## La<sub>6</sub>Sn<sub>2</sub>NO [No. 225]
r²SCAN results
DOS near E<sub>F</sub> (about ±0.4 eV): 0.748 states/eV per atom

## Cs<sub>3</sub>AuGe<sub>4</sub> [No. 59], (001) facet, d<sub>slab</sub> = 12.2 Å
r2SCAN+D3(BJ)-ATM results
electron affinity (EA): 2.29 eV

## LaRhPtAl2 [P4/nmm], (100) surface, 6.5 Å film
PET-MAD-S 1.6 (machine-learned potential) results
surface formation energy: 1.48 J m⁻²

## Ca<sub>2</sub>Pd<sub>6</sub>Sb [No. 12], (100) facet, d<sub>slab</sub> = 19.0 Å
r2SCAN+rVV10 results
calculated band gap E<sub>g</sub>: 0.00 eV